| Formula | Symmetry | Case | Functional | Result |
|---|---|---|---|---|
| Sn11VO24 | Pmm2 | - | DFT-PBE | largest spin moment on one atom 0.141 μB |
| FeGa8Lu2 | P4/mmm | - | DFT-PBE | largest spin moment on one atom 0.940 μB |
| FFeO3Zn2 | R-3c | - | DFT-r2SCAN | largest spin moment on one atom 3.960 μB |
| HfSSe3V | P3m1 | - | DFT-HSE06 | largest spin moment on one atom 1.414 μB |
| B2Eu2GdRh7 | P6_3/mmc | - | PBE+U | largest spin moment on one atom 6.920 μB |
| IMnSbSe2 | C2/m | +4.5% (001) biaxial strain, out-of-plane dimension fixed | DFT-PBE | largest spin moment on one atom 4.356 μB; energy relative to the unstrained cell 23.56 meV/atom; mean in-plane stress, positive in tension 2.688 GPa |
| MoO8Ta2V | Cm | +1% (001) biaxial strain | HSEsol | largest spin moment on one atom 1.672 μB |
| Al3O6V | R3 | -1% (0001) biaxial strain | DFT-PBEsol | largest spin moment on one atom 1.819 μB |